Relaxed structures from a DFT study of antisite disorder in PtAl2 (Fm-3m); long-range order parameter 0.74, where 1 is ordered and 0 random

They can include metastable forms, forms that only their symmetry keeps from distorting, and reference structures, such as a clean host or a free molecule. Many lattices were held, and may come from another functional. Learned potentials proposed many of the starting structures, and made any amorphous part.

A periodic cell (138 Al and 69 Pt atoms), relaxed in PBEsol with the lattice free:
207
Lattice="5.9354 -8.8638 8.8885 -11.8593 -8.9086 -3.0154 8.8636 -8.9253 -11.8865" pbc="T T T"
Pt -2.953 -17.822 -14.84
Al -1.464 -16.293 -13.47
Pt -3.002 -14.945 -12.121
Al 2.928 -14.852 -12.145
Pt -0.057 -17.81 -11.934
Pt 6.109 -11.868 -11.726
Pt -1.375 -13.367 -10.68
Al 4.382 -13.275 -10.717
Al 4.468 -16.322 -10.575
Al 1.218 -13.36 -10.556
Al 1.382 -16.287 -10.511
Al -4.512 -16.193 -10.461
Al -1.501 -16.192 -10.485
Al 1.344 -19.308 -10.445
Al -1.517 -19.207 -10.396
Al 4.512 -10.296 -10.397
Al 7.417 -10.319 -10.303
Pt -3.078 -12.098 -9.075
Pt -0.067 -20.802 -8.987
Al 2.948 -17.766 -8.982
Pt -2.987 -17.697 -8.995
Al 5.89 -14.728 -9.013
Al 2.893 -11.91 -9.025
Pt 0.053 -14.862 -8.898
Pt 5.883 -8.836 -8.864
Pt -6.091 -14.939 -8.844
Pt 8.827 -11.748 -8.737
Pt -1.375 -10.628 -7.728
Al -4.518 -13.448 -7.56
Al 1.423 -22.28 -7.476
Al -1.546 -19.269 -7.52
Al -4.426 -16.28 -7.503
Al -1.479 -16.297 -7.512
Al 10.335 -13.473 -7.532
Al -1.442 -13.285 -7.542
Al -7.502 -13.242 -7.458
Al 1.27 -10.345 -7.46
Al 4.36 -22.245 -7.431
Al 1.379 -19.371 -7.44
Al 1.429 -16.263 -7.393
Al 4.457 -16.285 -7.365
Al 7.509 -16.311 -7.383
Al 1.461 -13.412 -7.381
Al 7.334 -13.2 -7.353
Al -4.133 -10.656 -7.433
Al 4.383 -10.305 -7.417
Al 7.351 -10.281 -7.389
Al 4.333 -7.435 -7.399
Al 4.389 -19.288 -7.313
Al 4.391 -13.3 -7.341
Pt -2.943 -14.793 -6.053
Pt -0.028 -17.8 -6.035
Pt -5.827 -11.908 -6.028
Pt -2.644 -9.172 -5.968
Pt 2.82 -8.919 -5.958
Pt 2.877 -20.808 -5.948
Pt 5.891 -17.729 -5.914
Pt 2.963 -14.854 -5.936
Pt 8.707 -14.686 -5.886
Pt 0.061 -11.949 -5.87
Pt 5.827 -11.764 -5.94
Al 7.608 -22.012 -4.88
Al -7.444 -10.454 -4.809
Al -1.518 -19.288 -4.65
Al 7.598 -19.136 -4.654
Al 10.378 -16.27 -4.722
Al -1.473 -16.297 -4.595
Al -4.326 -10.38 -4.553
Al 1.364 -22.272 -4.487
Al 4.52 -22.235 -4.486
Al 4.382 -19.272 -4.493
Al 1.45 -19.248 -4.537
Al 1.461 -16.355 -4.486
Al 13.333 -16.365 -4.473
Al -4.438 -16.147 -4.535
Al -1.495 -13.396 -4.472
Al 1.48 -13.406 -4.451
Al -7.325 -13.334 -4.54
Al -4.41 -13.301 -4.541
Al 4.352 -13.277 -4.516
Al 10.286 -13.294 -4.481
Al 7.301 -13.234 -4.458
Al 4.323 -10.368 -4.475
Al 7.43 -10.353 -4.549
Al 4.289 -7.428 -4.464
Pt 1.422 -4.555 -4.506
Al 4.342 -16.371 -4.444
Al 7.384 -16.281 -4.444
Al 1.492 -10.442 -4.406
Al -10.348 -10.322 -4.414
Pt -4.499 -7.633 -4.402
Al -1.645 -7.506 -4.404
Al 1.439 -7.324 -4.448
Al 10.513 -19.363 -4.269
Al -1.354 -10.517 -4.346
Pt 6.15 -20.618 -3.312
Pt -0.161 -20.695 -3.187
Pt 9.009 -17.703 -3.075
Pt 11.777 -14.852 -3.062
Pt -8.735 -11.762 -3.115
Al -3.053 -17.838 -3.048
Pt -0.063 -14.91 -3.017
Pt -5.895 -14.797 -3.013
Pt -2.958 -11.91 -2.982
Pt 8.794 -11.831 -2.991
Al -5.964 -8.962 -3.04
Pt 0.049 -8.892 -2.975
Pt -2.782 -5.838 -2.978
Pt 2.923 -17.871 -2.944
Al 5.777 -14.772 -2.879
Pt 2.98 -11.886 -2.937
Al 5.928 -8.903 -2.922
Pt 2.996 -5.922 -2.903
Pt 1.302 -22.38 -1.694
Al 1.509 -19.563 -1.707
Al 7.442 -19.144 -1.723
Al 1.369 -13.331 -1.679
Al -4.257 -7.397 -1.743
Al 1.459 -16.309 -1.587
Al 13.279 -16.303 -1.555
Al -7.487 -13.381 -1.617
Al -4.388 -13.417 -1.552
Al 10.283 -13.359 -1.589
Al -7.564 -7.44 -1.606
Pt -4.612 -4.275 -1.55
Al 4.523 -19.499 -1.542
Al -1.533 -19.383 -1.503
Al -1.491 -16.335 -1.531
Al 7.516 -16.287 -1.546
Al 10.369 -16.246 -1.485
Al -1.501 -13.384 -1.456
Al -10.352 -10.495 -1.502
Al -7.457 -10.376 -1.475
Al -4.347 -10.436 -1.521
Al -1.442 -10.385 -1.529
Al -1.381 -7.359 -1.524
Al 1.523 -7.435 -1.493
Al -4.525 -16.317 -1.445
Al 4.244 -16.338 -1.432
Al 7.389 -13.305 -1.394
Al 7.275 -10.561 -1.421
Al 1.527 -10.35 -1.412
Al 4.373 -10.444 -1.392
Al 4.414 -7.297 -1.425
Al -1.469 -4.449 -1.418
Al 1.585 -4.455 -1.327
Al 4.155 -13.403 -1.238
Pt 5.968 -17.704 -0.249
Pt 0.049 -11.888 -0.192
Pt -3.002 -14.946 -0.067
Pt -2.934 -8.892 -0.112
Al 0.123 -17.986 -0.034
Pt 8.872 -14.797 -0.009
Al -5.902 -11.902 0.015
Pt 3.051 -8.794 -0.028
Pt 0.077 -6.018 0.001
Pt 5.751 -11.962 0.088
Al 2.245 -14.67 0.487
Pt -1.512 -19.172 1.289
Al -1.613 -16.489 1.353
Al 4.427 -16.422 1.368
Al 7.372 -16.325 1.364
Al 10.455 -13.388 1.403
Pt -1.596 -13.212 1.444
Al -1.428 -10.491 1.42
Al -4.331 -10.337 1.431
Al -1.476 -7.452 1.356
Al -4.557 -16.344 1.462
Al -7.449 -13.415 1.52
Al 7.314 -13.431 1.539
Al 7.217 -10.481 1.51
Pt 1.551 -10.379 1.495
Al 4.532 -7.434 1.495
Al -1.12 -4.358 1.473
Pt 1.525 -4.322 1.535
Al -4.28 -13.436 1.552
Al 1.511 -7.457 1.625
Al 4.301 -13.337 1.656
Al 4.222 -10.477 1.654
Al 1.51 -16.815 1.857
Al 0.869 -12.664 2.212
Pt 0.056 -15.05 2.451
Pt 5.791 -14.998 2.848
Pt 8.842 -11.946 2.767
Pt -5.948 -14.826 2.948
Pt -0.25 -8.887 2.92
Pt 3.142 -5.933 2.929
Pt -3.058 -17.682 3.006
Pt 5.907 -8.953 3.004
Pt -3.104 -11.731 3.068
Pt 3.045 -11.974 3.377
Al 1.974 -9.667 3.823
Al -1.429 -13.371 4.069
Al -1.337 -16.172 4.253
Al -4.412 -16.219 4.448
Al 7.598 -10.441 4.444
Al -1.626 -10.281 4.432
Al 4.741 -13.38 4.535
Al 4.367 -7.445 4.485
Pt 1.458 -7.314 4.493
Pt 1.034 -13.68 4.555
Al 4.639 -10.438 4.575
Al 0.631 -11.515 5.438
Pt -2.83 -14.694 5.792
Pt 3.056 -9.054 6.011
Pt 6.075 -11.824 6.077
Al 4.573 -10.398 7.484

A periodic cell (138 Al and 69 Pt atoms), relaxed in PBEsol with the lattice free:
207
Lattice="8.8629 8.896 -5.9436 -11.787 8.8811 -2.9486 -0.0039 8.9293 14.903" pbc="T T T"
Al -4.411 16.227 -7.407
Al -1.542 16.404 -7.322
Pt -2.886 14.723 -5.967
Pt 8.771 8.96 -5.861
Pt -0.053 11.69 -5.866
Al 1.33 13.489 -4.815
Al -4.37 16.183 -4.554
Al 4.388 7.461 -4.487
Al -4.448 10.321 -4.459
Al 7.111 10.329 -4.491
Al -4.363 13.23 -4.502
Al -7.433 13.267 -4.493
Al 4.552 13.441 -4.55
Al -1.365 16.163 -4.523
Al 1.475 10.237 -4.427
Al -1.533 10.299 -4.446
Al -1.469 13.257 -4.415
Al 1.49 16.328 -4.427
Pt 4.315 10.45 -4.326
Al 2.914 11.982 -3.157
Pt 2.921 5.868 -3.031
Pt -0.052 8.793 -3.021
Pt -5.927 8.851 -2.987
Pt -2.945 11.792 -2.952
Pt 0.065 14.763 -2.977
Al -2.901 17.723 -2.952
Pt 5.902 8.747 -2.919
Pt -8.863 11.875 -2.937
Al -5.889 14.81 -2.869
Pt 1.636 10.56 -1.698
Al 4.469 13.509 -1.726
Al 4.343 7.326 -1.551
Al 4.253 10.225 -1.603
Al 7.353 10.226 -1.569
Al -1.505 4.418 -1.526
Al 1.448 4.446 -1.512
Al -4.557 4.474 -1.497
Al -4.388 7.433 -1.522
Al -1.51 7.366 -1.523
Al 1.466 7.434 -1.545
Al -4.453 10.322 -1.504
Al -10.269 10.353 -1.488
Al -7.366 10.353 -1.469
Al -1.335 10.368 -1.501
Al 1.389 13.224 -1.453
Al -1.447 13.282 -1.514
Al -1.316 16.24 -1.459
Al 1.449 16.304 -1.479
Al -4.442 19.384 -1.546
Al -7.31 7.427 -1.374
Al -4.396 13.177 -1.445
Al -7.435 13.251 -1.377
Al -4.535 16.444 -1.379
Al -1.384 19.325 -1.432
Al 5.886 11.946 -0.238
Pt -2.961 3.032 -0.062
Pt -0.012 5.933 -0.064
Pt -2.896 8.923 -0.054
Pt -3 20.724 -0.085
Pt 2.92 8.742 -0.037
Pt -8.834 8.902 0.047
Pt -5.887 11.83 0.032
Al 3.028 14.754 0.013
Al -3.006 14.889 0.047
Pt 0.019 17.81 0.015
Al -6.103 18.144 -0.015
Pt -5.802 6.039 0.052
Pt -0.019 11.86 0.094
Pt 4.552 10.56 1.22
Pt -7.227 16.523 1.314
Al -1.514 4.544 1.391
Al 1.469 4.502 1.442
Al 1.438 7.376 1.443
Al -4.33 7.463 1.428
Al -1.397 7.492 1.445
Al -4.321 10.416 1.445
Al 1.678 10.39 1.429
Al -10.21 10.411 1.513
Al -7.393 10.443 1.482
Al -1.458 10.361 1.506
Al -1.505 13.229 1.521
Al 1.476 13.277 1.548
Al -7.353 13.415 1.501
Al 7.463 13.481 1.457
Al 1.468 16.341 1.476
Al 4.559 16.333 1.533
Al -1.485 16.481 1.536
Al 1.497 19.254 1.524
Al -1.448 19.381 1.521
Al 4.284 7.481 1.597
Al -4.462 13.248 1.598
Al -10.27 13.413 1.583
Al -4.607 16.464 1.598
Al -4.346 19.389 1.606
Al 4.53 13.211 1.689
Pt -1.588 22.092 1.745
Pt -2.86 6.058 2.928
Pt 0.072 8.928 2.886
Pt 2.935 17.659 2.914
Al -0.078 2.971 2.982
Pt 2.872 5.894 2.954
Al -5.843 8.951 3.05
Pt -2.917 11.828 3.041
Pt -8.816 11.906 3.008
Pt -5.824 14.753 2.972
Al -0.052 14.82 3.026
Pt 5.977 14.837 3.005
Pt -2.969 17.841 3.025
Pt 2.947 11.939 3.052
Pt 0.162 20.636 3.088
Pt -3.01 23.85 3.119
Al -1.367 7.537 4.447
Al -1.378 4.726 4.458
Al -4.247 7.475 4.513
Al 1.703 7.609 4.486
Al -1.319 10.397 4.485
Al -10.322 13.31 4.516
Al -7.352 13.405 4.519
Al -4.433 13.364 4.506
Al 4.48 13.411 4.521
Al 7.493 13.381 4.506
Al -4.506 16.344 4.519
Al 1.498 16.344 4.545
Al 4.455 16.365 4.493
Al 1.618 19.2 4.487
Al -1.452 19.346 4.522
Al -4.373 22.27 4.545
Pt 1.575 10.248 4.64
Al -7.392 10.488 4.567
Al -4.327 10.479 4.623
Al -1.56 13.298 4.601
Al 1.548 13.266 4.571
Al 7.309 16.287 4.608
Al -1.557 16.417 4.569
Al -7.236 19.324 4.605
Al -4.383 19.309 4.559
Pt -1.274 22.399 4.628
Al 4.185 10.465 4.722
Pt -7.255 16.084 4.762
Pt 0.115 6.075 5.959
Pt -2.877 8.945 6.007
Pt -5.886 11.892 6.034
Pt 0.003 11.935 6.042
Pt 5.924 11.915 5.986
Pt -2.986 14.878 5.998
Pt 2.961 14.865 5.967
Pt 0.009 17.813 5.991
Pt 5.894 17.826 6.046
Pt -2.93 20.765 6.033
Al 0.042 23.847 5.992
Pt -8.956 14.6 6.095
Pt -5.803 17.904 6.057
Pt 2.992 20.7 6.054
Pt 3.12 8.829 6.279
Al -1.437 7.431 7.423
Al -1.447 10.432 7.434
Al 1.588 10.438 7.402
Pt 1.351 22.388 7.367
Al 1.651 7.298 7.527
Al -4.391 13.349 7.478
Al -1.461 13.377 7.46
Al 1.516 13.402 7.483
Al 4.438 13.388 7.453
Pt -7.41 16.338 7.524
Al -4.544 16.261 7.535
Al -1.482 16.316 7.48
Al 1.477 16.33 7.458
Al 4.414 16.31 7.469
Al 7.319 16.404 7.507
Al -7.472 19.169 7.548
Al -1.51 19.217 7.489
Al -4.404 19.333 7.489
Al 1.432 19.353 7.471
Al -4.422 22.225 7.488
Al -1.36 22.166 7.478
Al -4.417 10.387 7.56
Al -7.358 13.335 7.555
Al 4.426 19.276 7.579
Al -10.114 16.205 7.656
Pt -2.846 11.911 8.906
Pt 3.034 11.925 8.91
Pt 0.003 14.834 8.946
Pt 2.884 17.762 8.902
Al 0.093 8.874 9.033
Pt 5.888 14.854 8.964
Pt -3 17.746 8.964
Pt -5.93 20.752 8.978
Pt -5.86 14.68 9.077
Pt -8.955 17.877 9.179
Al -7.279 16.431 10.199
Pt 1.399 10.359 10.328
Pt -4.456 10.372 10.354
Al -4.404 13.21 10.448
Al 1.456 13.257 10.407
Al -1.467 13.387 10.432
Al 4.444 13.361 10.424
Al -1.496 16.291 10.44
Al 1.457 16.265 10.421
Al -1.516 10.429 10.495
Al -4.447 16.274 10.477
Al -10.478 16.401 10.543
Al -7.394 19.324 10.522
Al -7.392 13.242 10.571
Pt -2.993 14.8 11.91
Pt -0.057 11.916 11.96
Al -1.505 10.429 13.44
Al 1.388 10.461 13.454

A periodic cell (138 Al and 69 Pt atoms), relaxed in PBEsol with the lattice free:
207
Lattice="11.8419 -2.9706 8.8875 2.9686 14.8554 -0.01 -5.9113 2.9558 14.7949" pbc="T T T"
Pt 1.736 7.623 1.3
Al 1.545 4.614 1.398
Al 1.583 1.518 1.557
Pt 4.305 13.207 1.635
Pt 3.205 0.065 2.806
Pt 0.045 3.127 2.846
Pt 3.005 5.904 3.032
Pt 5.937 8.907 2.973
Al 2.871 11.832 2.984
Al 4.494 13.65 4.249
Pt 1.532 1.476 4.374
Al 1.493 7.401 4.379
Al 7.386 7.372 4.391
Al 7.421 13.412 4.364
Al 4.372 1.507 4.464
Al -1.221 1.644 4.455
Al 1.528 4.383 4.453
Al 4.465 4.518 4.517
Al 4.458 7.431 4.489
Al 1.447 10.253 4.475
Al 4.438 10.278 4.472
Al 1.444 13.381 4.527
Al 7.387 10.346 4.592
Pt 5.779 12.019 5.684
Pt 8.997 8.721 5.782
Pt 5.889 -0.035 5.896
Pt 8.823 2.905 5.925
Pt 0.02 5.909 5.869
Pt 2.891 14.823 5.922
Pt 3.019 3.028 6
Pt 5.934 5.999 6.008
Pt 2.938 8.905 5.958
Al 0.028 11.814 6.024
Al 1.468 1.471 7.295
Al 10.411 1.493 7.346
Al -1.471 4.446 7.327
Al -1.493 7.395 7.309
Al 7.283 7.747 7.344
Al 4.546 10.501 7.321
Pt 7.471 10.489 7.3
Al 7.265 13.307 7.28
Al 4.419 13.399 7.329
Al 7.137 -1.554 7.428
Al 4.427 1.437 7.419
Al -1.494 1.493 7.404
Al 7.301 1.489 7.359
Al 7.285 4.356 7.377
Al 1.502 4.495 7.415
Al 1.461 7.369 7.363
Al 4.346 7.408 7.429
Al 10.373 7.411 7.444
Al 10.132 10.224 7.44
Al 10.153 4.358 7.497
Al 4.422 4.481 7.459
Al 1.515 13.469 7.476
Al 1.635 10.314 7.654
Al 8.84 -0.127 8.83
Pt 2.92 -0.032 8.847
Pt 11.761 2.95 8.838
Pt 0.031 2.985 8.817
Pt -0.09 8.861 8.755
Pt 11.886 8.924 8.835
Pt 5.717 8.976 8.838
Pt 3.051 12.007 8.834
Pt 5.864 2.916 8.915
Al 8.667 6.06 8.937
Pt -0.014 14.883 8.908
Pt 2.925 5.952 8.957
Al 8.62 11.726 8.999
Al -1.473 4.475 10.204
Al -1.599 7.522 10.233
Al 1.61 7.739 10.23
Al 13.444 10.436 10.225
Al 10.554 -1.42 10.345
Al -1.458 1.527 10.292
Al 1.464 1.467 10.28
Al 4.325 4.338 10.347
Al 13.14 7.288 10.309
Al 4.519 7.437 10.336
Al -1.519 13.34 10.306
Al 1.436 13.294 10.345
Al 4.368 1.443 10.392
Al 7.323 1.466 10.407
Al 10.371 1.521 10.36
Al 1.502 4.366 10.415
Al 7.351 4.355 10.371
Al 10.433 4.42 10.401
Al 10.321 7.478 10.423
Al 10.448 10.325 10.372
Al -1.32 10.434 10.355
Pt 1.497 10.398 10.387
Al 4.25 10.391 10.358
Al 10.183 13.332 10.38
Al 7.282 13.469 10.436
Pt 7.292 7.298 10.531
Al 7.235 9.969 10.518
Al 4.469 13.358 10.45
Pt -2.835 3.134 11.74
Al 0.04 6.121 11.693
Pt 5.979 11.731 11.741
Pt 2.881 14.888 11.692
Pt 8.862 2.939 11.807
Pt -2.918 8.964 11.835
Al 11.925 11.98 11.835
Pt 5.869 -0.028 11.879
Pt 2.913 2.849 11.868
Al 5.887 5.853 11.903
Pt 11.777 5.913 11.886
Pt -0.043 12.02 11.927
Pt 3.062 8.818 11.963
Pt 9.03 8.99 11.951
Al -1.367 13.73 13.148
Pt 1.309 4.711 13.155
Al 1.481 10.37 13.209
Pt -1.387 16.316 13.249
Al 1.381 16.343 13.192
Al 1.463 1.258 13.267
Al 4.453 1.462 13.338
Al 7.392 1.457 13.323
Al 10.349 1.515 13.274
Al -4.305 4.437 13.319
Al 10.328 4.41 13.318
Al -1.352 4.498 13.295
Al 10.333 7.329 13.328
Al 7.462 7.489 13.272
Al -1.367 10.366 13.277
Al 4.524 10.419 13.326
Al 7.247 13.348 13.344
Al 1.676 13.363 13.332
Pt 4.485 13.385 13.29
Al 4.223 4.347 13.407
Al 7.438 4.308 13.386
Al 1.552 7.385 13.429
Al -1.527 7.514 13.373
Al 7.445 10.419 13.374
Al 10.353 10.464 13.396
Al 10.275 13.436 13.403
Al 4.449 7.452 13.458
Pt -0.017 2.811 14.612
Pt 8.931 -0.023 14.75
Pt 5.881 2.948 14.822
Pt -5.833 3.097 14.807
Pt -2.869 5.934 14.806
Pt 8.813 5.897 14.763
Pt 0.03 8.896 14.804
Pt 5.983 8.907 14.818
Pt 2.946 11.718 14.808
Pt 8.871 11.922 14.838
Al -2.783 12.08 14.751
Pt 0.226 14.785 14.804
Pt 3.059 5.994 14.882
Pt 5.999 14.972 14.919
Al 4.564 13.223 16.022
Al 7.433 1.466 16.216
Al 1.572 1.73 16.21
Pt 1.42 4.426 16.232
Al -1.224 4.471 16.191
Al 1.536 16.366 16.16
Al 7.37 4.441 16.286
Al 4.439 4.455 16.324
Al 10.229 7.319 16.289
Al -1.452 7.432 16.301
Al 1.475 7.364 16.33
Al 4.502 7.418 16.311
Al 7.386 7.389 16.27
Al -1.474 10.343 16.331
Al 1.501 10.335 16.29
Al 4.465 10.322 16.295
Al 7.416 10.375 16.347
Al 10.329 10.487 16.332
Al 1.552 13.243 16.25
Al 7.472 13.423 16.28
Al 10.414 13.412 16.297
Al 4.494 1.482 16.434
Al -1.241 13.55 16.367
Pt 8.872 2.97 17.689
Pt 8.96 8.875 17.695
Pt 5.953 11.931 17.662
Al 3.125 14.82 17.717
Pt 6.043 -0.004 17.762
Pt 3.028 3.013 17.802
Pt 5.943 5.906 17.789
Pt 2.974 8.843 17.776
Pt -0.052 6.025 17.866
Al 7.506 7.416 19.146
Al 4.575 10.307 19.13
Al 7.409 13.46 19.122
Al 7.384 1.536 19.21
Al 1.429 4.445 19.155
Al 7.454 4.486 19.243
Al 4.348 7.266 19.183
Al 4.498 13.209 19.23
Al 1.63 1.558 19.299
Al 4.484 4.378 19.288
Al 1.462 7.442 19.305
Pt 7.16 10.088 19.37
Al 10.435 13.409 19.389
Pt 4.254 1.292 19.472
Pt 8.789 11.872 20.483
Pt 6.046 3.017 20.727
Al 5.912 8.661 20.841
Al 5.899 14.731 20.916
Al 7.385 10.47 22.01
Al 4.675 1.456 22.088
Al 7.45 4.431 22.196
Al 7.748 13.269 22.263
Al 7.57 7.281 22.425
